Simulation summary

## Co2Pt3Ni4 (C2/m), (001) surface, 11.1 Å film
DFT-HSE06 results
E$_{vac}$ − E$_F$: 4.54 eV

## InGaS2 (P21/m), (010) surface, 11.0 Å film
PET-OMat-S (machine-learned potential) results
surface energy: 0.19 J/m²

## Sn3Ge2Si7 (P3m1)
DFT-r2SCAN results
lattice parameter along the a axis: 4.075 Å
c-axis lattice parameter: 20.02 Å

## 4H-silver (P6$_3$/mmc, #194), lutetium on a lattice site (Lu$_{\mathrm{Ag}}$) (site 2 of 2), 1 of 36 replaced
WC results
remark: doubtful
density of electronic states g(E) within roughly 0.4 eV on either side of the Fermi level: 0.281 states/eV per atom